Computed values

Compound & Space group & Theory & Result \\
\hline
Fr₂GeS₄ & #12 & r2SCAN+rVV10 & mean Bader basin volume (Fr) 42.9 Å³; mean Bader basin volume (Ge) 13.3 Å³; mean Bader basin volume (S) 32.5 Å³ \\
PtSe & #84 & r²SCAN & nearest neighbours (Pt–Se) 2.43 Å \\
Zn₇Cu₂Pt₂ & #44 & r²SCAN & volume 14 Å³ per atom \\
C₂₄H₂₇NO₆ & #1 & r2SCAN+rVV10 & shear modulus 4.6 GPa; Young's modulus 12.3 GPa; Poisson ratio 0.34; density 1.38 g/cm³; hydrostatic bulk modulus 12.6 GPa; universal anisotropy index 1.9 \\
Eu₃CmV₄O₁₆ & #21 & r²SCAN & hole mass (along a) 4.6 m_e \\
Zn₂CuCa₂Sb₃ & #194 & r2SCAN+rVV10 & electrons per atom (filled shells, Sb 5p) 4.7; band centre from the Fermi level (filled shells, Sb 5p) -3.10 eV \\
Ag₂MgSrGe & #44 & r²SCAN & mean Bader basin volume (Sr) 20.3 Å³; mean Bader basin volume (Mg) 7.8 Å³; mean Bader basin volume (Ag) 28.5 Å³; mean Bader basin volume (Ge) 30.4 Å³ \\
WTi & #65 & r²SCAN & nearest neighbours (Ti–W) 2.74 Å \\